When CdHgZnSe3 (space group Cc) is calculated with PBEsol, the volume is 26.3 Å³/atom.

When tetragonal Ba2Ag2SeTeF2 (space group P4mm) is calculated with PET-MAD-S 1.6 (machine-learned potential) (remark: without LO-TO splitting), the highest zone-center phonon is 254 cm-1.

We ran MACE-MPA-0 (machine-learned potential) on tetragonal SrMg2Cu2 (space group I4/mmm) and found that its shear modulus (Hill average) is 18.38 GPa, its Young's modulus (Hill average) is 47.58 GPa, its elastic constant C11 is 50.98 GPa, its elastic constant C12 is 29.22 GPa, its elastic constant C13 is 31.19 GPa and its elastic constant C33 is 64.41 GPa.

When rhombohedral Sc2In2YN5 (space group R3m) is calculated with PBEsol, the hole mass (harmonic mean over directions) is 0.409 m_e, the shear modulus (Hill average) is 107.1 GPa, the Young's modulus (Hill average) is 270.2 GPa, the elastic constant C11 is 364.6 GPa and the elastic constant C12 is 112.8 GPa.

When SrLuAuS3 (space group Cmcm) is calculated with r2SCAN, the lattice constant a is 3.972 Å, the lattice constant b is 13.21 Å, the lattice constant c is 10.19 Å, the density is 6.899 g/cm³, the mean distance to the nearest neighbour is 2.597 Å and the mean distance from Au to its 4 nearest neighbours is 2.507 Å.

We ran r2SCAN on trigonal ordered Mo0.5W0.5SiC2 (space group P3m1) and found that its lowest optical phonon at the zone centre (negative if imaginary) is 78.39 cm⁻¹.

When orthorhombic MgCd2SeTe2 (space group Imm2) is calculated with r2SCAN, the volume is 32.3 Å³/atom.

When tetragonal Ba2HFI2 (space group P-4m2) (under uniaxial strain of +0.8% in the [110] direction) is calculated with DD-r2SCANH, the calculated band gap is 5.63 eV.

When rhombohedral CoIr3Sb4Se4 (space group R3) is calculated with MS-PBEl, the volume is 19.4 Å³/atom.

We ran Stillinger-Weber (force field) on zinc-blende ZnSe (space group F-43m) (+1.5% uniaxial strain along [001]) and found that its energy relative to the unstrained cell is 0.962 meV/atom and its uniaxial stress, positive in tension is 0.911 GPa.

Measurements on ScCo2Sn (Fm-3m) find a saturation moment per atom of 0.255 μB (at 4.2 or 5 K). We ran HSE06 on ScCo2Sn (space group Fm-3m) and found that its magnetic moment is 0.75 μB/atom.

Measurements on unstrained SnO2 (rutile, P42/mnm) find a band gap of 3.5 eV. We ran DD-RSH-CAM on rutile SnO2 (space group P42/mnm) (under uniaxial strain of -2% in the [001] direction) and found that its calculated band gap is 4.18 eV.

We ran HSE06 on monoclinic Ba2SrNiO4 (space group C2/c) and found that its density is 5.763 g/cm³, its mean distance to the nearest neighbour is 2.245 Å, its lattice constant a is 11.66 Å, its lattice constant b is 7.662 Å, its lattice constant c is 7.110 Å and its β of the conventional cell is 118.4 °.

We ran DD-r2SCANH on trigonal RaMgAsH (space group P3m1) and found that its calculated smallest direct gap is 3.297 eV.

We ran r2SCAN+SOC on tetragonal RbMg4P2As (space group P4/mmm) and found that its formation energy is -0.79 eV/atom.

When LiRhS2 (space group P-3m1) is calculated with LDA, the calculated band gap is 0.71 eV.

We ran PBEsol on cubic W3Fe (space group Fm-3m) (remark: not the ground state) and found that its elastic constant C12 is 224.9 GPa, its elastic constant C44 is 139.2 GPa, its largest spin moment on one atom is 1.861 μB, its Poisson's ratio (Hill average) is 0.319, its longitudinal speed of sound in a polycrystal is 5.063 km/s and its transverse speed of sound in a polycrystal is 2.611 km/s.

We ran WC on orthorhombic ordered Ba0.5Ca0.5 (space group Cmmm) (with the lattice vectors of BaSr) and found that its calculated band gap is 0.00 eV.

When tetragonal BaMgAlSn2 (space group I-4m2) (applied [001]–[100] shear of +2.25%) is calculated with PBEsol, the lowest optical phonon at the zone centre (negative if imaginary) is 47.35 cm⁻¹.

We ran PET-MAD-S 1.6 (machine-learned potential) on rhombohedral KRhS2 (space group R-3m) and found that its shear modulus (Hill average) is 44.73 GPa, its Young's modulus (Hill average) is 111.2 GPa, its elastic constant C11 is 147.9 GPa, its elastic constant C12 is 44.73 GPa, its elastic constant C13 is 40.62 GPa and its elastic constant C33 is 107.9 GPa.

We ran HSE06 on tetragonal Mg3Pt2Au (space group P4/mmm) and found that its volume is 16.2 Å³/atom.

When rhombohedral Mg2Pb3S5 (space group R-3m) is calculated with r2SCAN+rVV10, the formation energy is -1.08 eV/atom.

When Ti6GaC (space group R-3) is calculated with HSE06, the density of states within about 0.2 eV of the Fermi level is 0.539 states/eV per atom.

When tetragonal MoFe8 (space group I4/mmm) is calculated with r2SCAN (remark: doubtful), the calculated band gap is 0.00 eV.

When tetragonal AgGa2PSe2 (space group I-4m2) is calculated with PET-MAD-S 1.6 (machine-learned potential), the bulk modulus is 60 GPa.

We ran LDA on tetragonal Mg2Sc3Cu (space group P4/mmm) (remark: doubtful: it includes the strain energy of another functional's geometry) and found that its formation energy is -0.09 eV/atom.

When tetragonal Ni2C (space group I4/mcm) is calculated with PBEsol, the lowest optical phonon at the zone centre (negative if imaginary) is -127.4 cm⁻¹.

When orthorhombic Sc2Ru2Al (space group Immm) (under biaxial strain of -0.8% in the (001) plane) is calculated with r2SCAN, the volume is 17.4 Å³/atom.

We ran r2SCAN on trigonal CaScAu2Ga2 (space group P-3m1) (P = 8 GPa) (remark: without LO-TO splitting) and found that its highest zone-center phonon is 259 cm-1.

We ran r2SCAN on D1a MoNi4 (under biaxial strain of +3% in the (001) plane) and found that its density of states within about 0.2 eV of the Fermi level is 0.923 states/eV per atom, its energy relative to the unstrained cell is 14.40 meV/atom and its mean in-plane stress, positive in tension is 6.579 GPa.

We ran HSE06 on monoclinic Hf2ZrSnSe6S2 (space group C2) (remark: doubtful: it includes the strain energy of another functional's geometry) and found that its formation energy is -1.24 eV/atom.

When rhombohedral Zr2Cu3Si (space group R-3m) (with the lattice vectors of Zr2Rh3Si) is calculated with r2SCAN, the mean distance to the nearest neighbour is 2.606 Å and the mean distance from the Cu site to its 12 nearest neighbours is 2.790 Å.